First-principles data

Cu3Au-type CrPt3, +1.5% biaxial strain in the (001) plane, other dimensions held
functional: DFT (PBEsol)
remark: without LO-TO splitting
highest zone-center phonon: 193 cm-1